First-principles data

α-quartz SiO₂(0001) surface with a coverage of 9.7 F per nm², etch step (*O)SiF3 + Cl2(g) → *OCl + SiClF3(g) (Cl2 breaking the last Si-O back bond; once the site has reacted with 1 HF), 1.44 nm² cell | r2SCAN+rVV10 | Bader charge on the reacting O atom in the transition state: -1.33 e | Bader charge on the reacting Si atom in the transition state: 3.32 e
amorphous InGaZnO4 with 6.9 OH per nm², reaction O-H* + ZrCl4 → O-ZrCl3* + HCl (first ligand exchange), 1.16 nm² cell | r2SCAN+rVV10 (remark: one patch of a glass that a learned potential made; other bonds change too; charges from the smooth valence density) | net Bader charge of the reacting O at the TS: -1.26 e | net Bader charge of the reacting H at the TS: 0.51 e | net Bader charge of the reacting Zr at the TS: 2.50 e | net Bader charge of the reacting Cl at the TS: -0.61 e
diamond(100)-(2×1), with one H on each dimer atom, etch step (*C)2(*CH)CH + H2O(g) → (*C)(*CH)CH(OH) + *CH (H2O breaking the C-C back bond), 1.01 nm² cell | r2SCAN+rVV10 (remark: charges from the smooth valence density) | Bader charge on the reacting O in the TS: -1.10 e | Bader charge on the reacting H in the TS: 0.07 e
hydroxylated monoclinic ZrO2(-111), with 4.5 bridging OH per nm², reaction O-H* + Si2Cl6 → O-Si(SiCl3)Cl2* + HCl (first ligand exchange; SiCl3 = trichlorosilyl), 1.33 nm² cell | r2SCAN+rVV10 (remark: the saddle covers only part of the step; charges from the smooth valence density) | net Bader charge of the reacting O at the TS: -1.47 e | net Bader charge of the reacting H at the TS: 0.59 e | net Bader charge of the reacting Si at the TS: 2.51 e | net Bader charge of the reacting Cl at the TS: -0.68 e